DFT results

With scalar-relativistic r2SCAN, we obtain for an isolated pair of neutral Ca and V atoms (lowest electronic state found, positive if the V end is positive) a dipole moment (1.1 Å apart) of 0.67 D, a dipole moment (1.2 Å apart) of 0.26 D, a dipole moment (1.3 Å apart) of -0.27 D, a dipole moment (1.4 Å apart) of -0.83 D, a dipole moment (1.5 Å apart) of -3.75 D and a dipole moment (1.6 Å apart) of -3.59 D.
Calculations on gaseous MoC10H20N2O2, the monomer of Mo2(iPr-amd)2(OAc)2 (from the crystal with space group P-1, 1 formula unit per primitive cell) with rev-vdW-DF2 yield a dipole moment of 2.09 D.
Calculations on gaseous SeHEt with PBE0-D3(BJ) yield a dipole moment of 1.55 D, a HOMO energy of -6.46 eV, a calculated HOMO-LUMO gap of 6.08 eV, a zero-point energy of 192.7 kJ/mol, a standard entropy at 298 K of 304 J/(mol K) and a harmonic wavenumber of the strongest infrared band of 1269 cm-1.
Calculations on gaseous Hf(C5Me5)(C9H13N2)(Me)2 (C9H13N2 has SMILES CC(C)(C)N=Cc1ccc[n-]1) (from the crystal with space group P21/c, 4 formula units per primitive cell) with rev-vdW-DF2 yield a dipole moment of 3.53 D, a mean Hf-N bond length of 2.322 Å and a mean Hf-C bond length of 2.441 Å.
Calculations on gaseous W(C8H10NO)2O2 (C8H10NO has SMILES CC(C)([O-])c1ccccn1) (from the crystal with space group Pbca, 8 formula units per primitive cell) with rev-vdW-DF2 yield a dipole moment of 10.18 D, a mean W-O bond length of 1.855 Å and a mean W-N bond length of 2.383 Å.
Calculations on gaseous Cr(dmap)3 (dmap: 1-dimethylamino-2-propoxo) with PBE0-D3(BJ) yield a dipole moment of 3.21 D, a HOMO energy of -5.11 eV, a calculated HOMO-LUMO gap of 4.74 eV, a zero-point energy of 1369.2 kJ/mol, a standard entropy at 298 K of 712 J/(mol K) and a harmonic wavenumber of the strongest infrared band of 3018 cm-1.
Calculations on gaseous Ga(NEtMe) with PBE0-D3(BJ) yield a dipole moment of 0.87 D, a HOMO energy of -5.99 eV, a calculated HOMO-LUMO gap of 4.86 eV, a zero-point energy of 286.5 kJ/mol, a standard entropy at 298 K of 349 J/(mol K) and a harmonic wavenumber of the strongest infrared band of 2964 cm-1.
Calculations on gaseous CHCNH2 with PBE0-D3(BJ) yield a dipole moment of 1.80 D, a HOMO energy of -6.57 eV, a calculated HOMO-LUMO gap of 6.23 eV, a zero-point energy of 117.0 kJ/mol and a standard entropy at 298 K of 253 J/(mol K).
Calculations on gaseous Ru(MeCp)2 with PBE0-D3(BJ) yield a dipole moment of 0.55 D, a HOMO energy of -5.87 eV, a calculated HOMO-LUMO gap of 5.70 eV, a zero-point energy of 591.0 kJ/mol and a standard entropy at 298 K of 443 J/(mol K).
Calculations on gaseous Al2(C5H12N2)(Me)4 (from the crystal with space group P2/c, 2 formula units per primitive cell) with rev-vdW-DF2 yield a dipole moment of 3.91 D, a lowest harmonic wavenumber of 59 cm-1, a mean Al-C bond length of 1.998 Å and a mean Al-N bond length of 2.072 Å.
Calculations on the Xe–Hg pair (neutral atoms, isolated) (lowest electronic state found, positive if the Hg end is positive) with scalar-relativistic r2SCAN yield a dipole moment (0.9 Å apart) of 0.39 D, a dipole moment (1 Å apart) of -2.03 D, a dipole moment (1.1 Å apart) of -3.25 D, a dipole moment (1.2 Å apart) of -3.74 D, a dipole moment (1.3 Å apart) of -3.90 D and a dipole moment (1.4 Å apart) of -3.94 D.
Calculations on gaseous Ru(cyclo[CH2CHCHCHCHCH])(PhEt) (PhEt: ethylbenzene) with ωB97X-D3(BJ) yield a dipole moment of 1.74 D.
Calculations on gaseous Mo(C6H6)2 with PBE0-D3(BJ) yield a dipole moment of 0.00 D, a HOMO energy of -4.10 eV, a calculated HOMO-LUMO gap of 3.51 eV, a zero-point energy of 535.8 kJ/mol, a standard entropy at 298 K of 389 J/(mol K) and a harmonic wavenumber of the strongest infrared band of 3204 cm-1.
Calculations on the Li–Br pair (neutral atoms, isolated) (lowest electronic state found, positive if the Br end is positive) with scalar-relativistic r2SCAN yield a dipole moment (0.8 Å apart) of 0.89 D, a dipole moment (0.9 Å apart) of -0.62 D, a dipole moment (1 Å apart) of -2.58 D, a dipole moment (1.1 Å apart) of -3.81 D, a dipole moment (1.2 Å apart) of -4.17 D and a dipole moment (1.3 Å apart) of -4.35 D.
Calculations on gaseous Rh(PF3) (name: (trifluorophosphine)rhodium) with ωB97M-V without VV10//ωB97X-D3(BJ) yield a dipole moment of 3.79 D.
With scalar-relativistic r2SCAN, we obtain for an isolated pair of neutral Na and Te atoms (lowest electronic state found, positive if the Te end is positive) a dipole moment (2.2 Å apart) of -6.61 D and a dipole moment (2.4 Å apart) of -7.21 D.
With PBE0-D3(BJ), we obtain for gaseous [ZnCl(NMe2)]2 a dipole moment of 0.16 D, a HOMO energy of -7.13 eV, a calculated HOMO-LUMO gap of 6.13 eV, a zero-point energy of 440.7 kJ/mol, a standard entropy at 298 K of 520 J/(mol K) and a harmonic wavenumber of the strongest infrared band of 2999 cm-1.
With scalar-relativistic r2SCAN, we obtain for the Na–Sn pair (neutral atoms, isolated) (lowest electronic state found, positive if the Sn end is positive) a dipole moment (1.2 Å apart) of -0.99 D, a dipole moment (1.3 Å apart) of -1.26 D, a dipole moment (1.4 Å apart) of -1.57 D, a dipole moment (1.5 Å apart) of -1.95 D, a dipole moment (1.6 Å apart) of -2.40 D and a dipole moment (1.8 Å apart) of -3.41 D.
Calculations on gaseous ScCl2 (name: scandium dichloride) with ωB97M-V without VV10//ωB97X-D3(BJ) yield a dipole moment of 0.05 D.
With scalar-relativistic r2SCAN, we obtain for the Sc–Te pair (neutral atoms, isolated) (lowest electronic state found, positive if the Te end is positive) a dipole moment (0.25 Å apart) of 0.86 D, a dipole moment (0.3 Å apart) of 2.42 D, a dipole moment (0.35 Å apart) of 1.17 D, a dipole moment (0.4 Å apart) of 1.01 D, a dipole moment (0.45 Å apart) of -4.46 D and a dipole moment (0.5 Å apart) of -5.56 D.
Calculations on gaseous Cu(acac)(CO) (name: (acetylacetonato)(carbonyl)copper) with ωB97M-V without VV10//ωB97X-D3(BJ) yield a dipole moment of 0.52 D.
Calculations on gaseous Zr(NMe2)2(OH)2 with PBE0-D3(BJ) yield a dipole moment of 0.21 D, a HOMO energy of -5.78 eV, a calculated HOMO-LUMO gap of 5.42 eV, a zero-point energy of 491.2 kJ/mol, a standard entropy at 298 K of 525 J/(mol K) and a harmonic wavenumber of the strongest infrared band of 2967 cm-1.
With scalar-relativistic r2SCAN, we obtain for an isolated pair of neutral Al and Y atoms (lowest electronic state found, positive if the Y end is positive) a dipole moment (0.2 Å apart) of 3.32 D, a dipole moment (0.25 Å apart) of 1.41 D, a dipole moment (0.3 Å apart) of 1.55 D, a dipole moment (0.35 Å apart) of 2.00 D, a dipole moment (0.4 Å apart) of 2.60 D and a dipole moment (0.45 Å apart) of 3.08 D.
Calculations on gaseous Cr(C5H4Me)2 (from the crystal with space group P21/c, 4 formula units per primitive cell) with rev-vdW-DF2 yield a dipole moment of 1.07 D and a mean Cr-C bond length of 2.151 Å.
Calculations on gaseous Si(CH3)3(NHSi(OSiH3)2(OSi(CH3)3)) with ωB97X-D3(BJ) yield a dipole moment of 1.17 D.
With PBE0-D3(BJ), we obtain for gaseous GeMe3(GeH3) a dipole moment of 1.25 D, a HOMO energy of -7.38 eV, a calculated HOMO-LUMO gap of 7.02 eV, a zero-point energy of 349.4 kJ/mol, a standard entropy at 298 K of 420 J/(mol K) and a harmonic wavenumber of the strongest infrared band of 787 cm-1.
Calculations on gaseous MoO2F with PBE0-D3(BJ) yield a dipole moment of 2.03 D, a HOMO energy of -7.60 eV, a calculated HOMO-LUMO gap of 3.88 eV, a zero-point energy of 20.8 kJ/mol and a standard entropy at 298 K of 308 J/(mol K).
Calculations on gaseous C2H4 (name: ethylene) with ωB97M-V without VV10//ωB97X-D3(BJ) yield a dipole moment of 0.00 D and a mean static electronic polarizability of 4.15 Å³.
Calculations on gaseous VO(SiH2Cl)Cl2 with ωB97X-D3(BJ) (remark: a species has a lower, rearranged form) yield a dipole moment of 0.56 D.
Calculations on gaseous Hf(OSiH3)(CH3O)2Cp with ωB97X-D3(BJ) yield a dipole moment of 2.63 D.
Calculations on the Co–Lu pair (neutral atoms, isolated) (lowest electronic state found, positive if the Lu end is positive) with scalar-relativistic r2SCAN yield a dipole moment (1.3 Å apart) of 1.34 D, a dipole moment (1.4 Å apart) of 1.30 D, a dipole moment (1.5 Å apart) of 1.32 D, a dipole moment (1.6 Å apart) of 1.32 D, a dipole moment (1.8 Å apart) of 1.46 D and a dipole moment (2 Å apart) of 1.65 D.
With ωB97X-D3(BJ), we obtain for gaseous Rh(CO)2 a dipole moment of 0.02 D.